DFT results

Al3In, (0001)-oriented slab, thickness ~8 Å, Ag replacing the outermost In atoms
functional: DFT (PBE)
remark: doubtful
N(E) within ~0.2 eV of E_F: 0.545 states/eV per atom

Cu5Pt(100) surface (space group #12), thickness t = 10.5 Å
functional: DFT (r2SCAN)
surface energy γ: 1.7 J/m²

CuSnO2 (space group P4mm), sheet, 2 layers
functional: optB86b-vdW
computed energy gap: 0.0 eV

chalcopyrite GaCuSe2(110) surface (space group #122), thickness t = 6.0 Å
functional: r²SCAN+D3(BJ)
EA: 4.6 eV
experiment: GaCuSe2 (I-42d): electron affinity 4 eV